Computed values

## rutile germanium dioxide (P42/mnm), substitutional Au on the Ge site, charge 0, spin 1/2, about C2h symmetry, nucleus: Ge with 6 O at 1.86 to 1.91 Å, 3.47 Å from the atom with the most spin, mean of 4 alike
HSE06 results
germanium-73 quadrupole coupling constant (QCC): 19.6 MHz
η_EFG: 0.58
Voronoi spin population of the atom: 0.001 electrons
local p-channel spin population (PAW-sphere projection): 0.001 electrons